Crystal	Space group	Theory	Result	expt.
MoTe2	P21/m	r2SCAN+D4	density ρ 7.39 g/cm³; E$_{compound}$ − E$_{competing}$ phases 15 meV/atom; electronic DOS g(E$_F$) 0.20 per eV per atom	density 7.67 g/cm³ (β, monoclinic)
ZrAg$_2$Ge$_2$O$_7$	P-1	r2SCAN meta-GGA	density ρ 5.67 g/cm³; E$_{coh}$ 5.11 eV/atom	-